First-principles data

In$_{2}$Ga$_{3}$AlN$_{6}$ [R3], nitrogen-site oxygen (site 4 of 4), 1 in 12 by r2SCAN -> unit cell dimension a 5.736 angstrom, cell parameter along the c axis 16.08 angstrom, mean dopant-site bond length (CN = 4) 2.092 angstrom, relative variation of the volume per atom 1.413 %
La8As4PSe3 [R-3m], Sr substituting for La (next to 3 As and 3 Se), 1 in 16 by r2SCAN -> unit cell dimension a 8.712 angstrom, cell parameter along the c axis 21.31 angstrom, mean dopant-site bond length (CN = 6) 3.118 angstrom, relative variation of the volume per atom 0.485 %
HfSnPtS$_{6}$, platinum-site antimony in a sheet, 1 in 4 by r2SCAN -> unit cell dimension a 6.279 angstrom, height difference Δz between the highest and lowest atoms 2.934 angstrom, mean dopant-site bond length (CN = 6) 2.588 angstrom, areal strain based on area per atom 1.499 %
Al$_{5}$As$_{2}$Sb$_{3}$ [Cm], antimony-site silicon (site 2 of 2), 1 in 9 by r2SCAN -> unit cell dimension a 7.251 angstrom, cell length b 21.09 angstrom, cell parameter along the c axis 4.184 angstrom, mean dopant-site bond length (CN = 4) 2.445 angstrom, relative variation of the volume per atom -1.679 %